DFT results

gaseous RhCl3, 10 Pa in a N$_2$ background of 100 Pa | unimolecular rate theory on CCSD(T)//PBE0-D3(BJ) (remark: the same calculation in ωB97M-V missed its lab check on main-group rates; the vapour is mostly oligomers, which may decompose faster; faster routes may be missing; the fastest channel needs a change of spin, so may be far slower; a ground state's spin is unsure; the program warned about an electronic state) | log10(k$_{max}$ / s⁻¹) for total one-step unimolecular decomposition via monomers at 100 °C, with k$_{max}$ an upper bound: -27.5 | log10(k$_{max}$ / s⁻¹) for total one-step unimolecular decomposition via monomers at 200 °C, with k$_{max}$ an upper bound: -17.9 | log10(k$_{max}$ / s⁻¹) for total one-step unimolecular decomposition via monomers at 300 °C, with k$_{max}$ an upper bound: -11.6 | log10(k$_{max}$ / s⁻¹) for total one-step unimolecular decomposition via monomers at 400 °C, with k$_{max}$ an upper bound: -7.3 | temperature at which an upper bound on the total one-step unimolecular decomposition rate by way of monomers reaches 0.01 s⁻¹: 640 °C